DFT results

HCOO(ads) on W(110) was studied in RPBE//rev-vdW-DF2 (remark: the same calculation in rev-vdW-DF2 missed its lab check), where its formation energy referenced to gas-phase H2O, CH4 and H2 equals 0.98 eV.

Mo(cyclo[CCHCHCHCHCH])(C6H6)/Mo(111) was studied in optB88-vdW//rev-vdW-DF2 (remark: the same calculation in rev-vdW-DF2 missed its lab check), where its reaction energy of formation from solid molybdenum, gaseous CH4 and gaseous H2 equals 9.55 eV.

CH2 adsorbed on Ru(0001) precovered with 6.9 CH3 per nm² (1.02 nm² cell) was studied in rev-vdW-DF2 (remark: this method missed its lab check on clean surfaces), where its energy of formation from CH4(g) and H2(g) equals 1.07 eV and its ΔΔE_ads vs. clean surface (positive = weaker binding) equals 0.67 eV.

the Ir(CH3)F5 adsorbate on the Al/Ir-terminated IrAl(110) facet was studied in optB88-vdW//rev-vdW-DF2 (remark: the same calculation in rev-vdW-DF2 missed its lab check), where its ΔE_f [Ir(s), CH4(g), HF(g), H2(g) reference] equals 1.33 eV.

iPr-amd adsorbed on Al/Co-terminated CoAl(110) (iPr-amd: N,N'-diisopropylacetamidinate) was studied in RPBE//rev-vdW-DF2 (remark: the same calculation in rev-vdW-DF2 missed its lab check), where its formation energy referenced to gas-phase CH4, NH3 and H2 equals 8.96 eV.

Within optB88-vdW//rev-vdW-DF2, CH3N(CH2)CH3 on Ni-terminated delta-Ni2Si(100) (axes b < a < c) (remark: the same calculation in rev-vdW-DF2 missed its lab check) is found to have a formation energy referenced to gas-phase CH4, NH3 and H2 of 1.86 eV.

Within optB88-vdW//rev-vdW-DF2, CH3CH2CH2CH adsorbed at the Al-terminated γ-TiAl(110) surface (remark: the same calculation in rev-vdW-DF2 missed its lab check) is found to have an energy of formation from CH4(g) and H2(g) of 2.41 eV.

star-C4 adsorbed on Al/Ni-terminated NiAl(110) (star-C4: three bare carbon atoms around a fourth) was studied in optB88-vdW//rev-vdW-DF2 (remark: the same calculation in rev-vdW-DF2 missed its lab check), where its energy of formation from CH4(g) and H2(g) equals 9.36 eV.

NH2(ads) on Cu(111) was studied in r²SCAN+rVV10//rev-vdW-DF2 (remark: the same calculation in rev-vdW-DF2 missed its lab check), where its energy of formation from NH3(g) and H2(g) equals -0.10 eV.

Al(CH3CH(CH2)CH3)I adsorbed on Al/Sc-terminated Al3Sc(111) was studied in rev-vdW-DF2 (remark: this method missed its lab check), where its ΔE_f [Al(s), CH4(g), HI(g), H2(g) reference] equals -0.04 eV.

Within rev-vdW-DF2, Mo(N(CH3)2)3 adsorbed on Si-terminated tetragonal MoSi2(112) precovered with 14.5 Si per nm² (A = 1.65 nm²) (remark: this method missed its lab check on clean surfaces; the surface itself rearranges; an adsorbed state may be short-lived; the search may have missed a lower arrangement of the layer) is found to have a ΔE_f [Mo(s), CH4(g), NH3(g), H2(g) reference] of 4.98 eV and a ΔΔE_ads vs. clean surface (positive = weaker binding) of 1.97 eV.

CHCHCHC adsorbed on Co/Si-terminated CoSi(100) was studied in RPBE//rev-vdW-DF2 (remark: the same calculation in rev-vdW-DF2 missed its lab check), where its energy of formation from CH4(g) and H2(g) equals 5.91 eV.